Simulation summary

compound & space group & system & method & calculated bandgap energy [eV] \\
\hline
Bi1 F6 Rh1 & R-3, No. 148 & - & HSE06 & 3.7 \\
O4 Pb1 Si1 & F-43m, No. 216 & - & r2SCAN & 1.6 \\
Mo2 Sb3 & R-3c, No. 167 & - & HSE06 & 0.0 \\
N2 Ti1 Zr1 & C2/m, No. 12 & -4.5% strain applied along the [100] axis & PBEsol & 0.0 \\